Calculated properties

compound & space group & method & remark & formation energy [eV per atom] & lab value \\
\hline
Sn$_3$In$_5$Cu$_4$ & I$\bar{4}$2m, #121 & HSE06 & - & -0.03 & - \\
Mn$_2$Cu$_2$Rb$_2$Te$_3$S & C2, #5 & r²SCAN & not the ground state & -0.79 & - \\
Sn$_3$CuBa & I4mm, #107 & r²SCAN & doubtful: it includes the strain energy of another functional's geometry & -0.41 & - \\
MgRhIn2 & Cmcm & HSE06 & doubtful: it includes the strain energy of another functional's geometry & -0.47 & - \\
Bi$_2$Sc$_6$Se$_{11}$S & Pm, #6 & r²SCAN & - & -1.54 & - \\
Cu$_2$RhMg$_3$ & P$\bar{3}$m1, #164 & r²SCAN+D3(BJ)-ATM & - & -0.22 & - \\
Ga$_2$Al$_3$N$_3$As$_2$ & C2, #5 & PBEsol & - & -0.56 & - \\
SnPd$_8$Pt$_2$ & C2/m, #12 & r²SCAN-L & doubtful: it includes the strain energy of another functional's geometry & -0.20 & - \\
Ni$_5$Ir$_5$La$_2$ & Pmmm, #47 & PBEsol & - & -0.38 & - \\
K2SrZn2Se2S2 & Cm & r²SCAN & - & -1.41 & - \\
Sc7Ge2Te2 & Imm2 & BEEF-vdW & doubtful: it includes the strain energy of another functional's geometry & -0.77 & - \\
PtCo3Al4 & Im-3m & r²SCAN & - & -0.67 & - \\
Co4Si3Ge & Cm & HSE06 & doubtful: it includes the strain energy of another functional's geometry & -0.15 & - \\
MgSeO$_3$ & Pnma, #62 & r²SCAN & - & -1.80 & MgSeO3 (amorphous): formation enthalpy = -892.22 kJ/mol, or -1.8494 eV/atom (298 K) \\
Co2Ni7 & P-31m & MACE-MPA-0 (machine-learned potential) & - & 0.00 & - \\
RhBi4 & P4/nbm & HSE06 & doubtful: it includes the strain energy of another functional's geometry & -0.17 & - \\
Sc4Ag2CuAl & R-3m & r²SCAN & - & -0.33 & - \\
Sr2ScBiO6 & R-3 & LDA & doubtful: it includes the strain energy of another functional's geometry & -2.80 & - \\
ZnPt$_5$Rh$_4$ & P4/mmm, #123 & HSE06 & doubtful: it includes the strain energy of another functional's geometry & -0.15 & - \\
AgZn2GaS2Se2 & Cm & SevenNet-0 (machine-learned potential) & - & -0.58 & - \\
Nb$_2$TiSi$_6$ & C222, #21 & r²SCAN & - & -0.54 & - \\
ordered RbCl$_{0.2}$I$_{0.8}$ & Immm, #71 & PBEsol & - & -1.71 & - \\
Ta2MoGa2 & P4/mbm & PBEsol & - & -0.21 & - \\
CoLiNa$_2$H$_6$ & Fm$\bar{3}$m, #225 & SevenNet-l3i5 (machine-learned potential) & - & -0.23 & - \\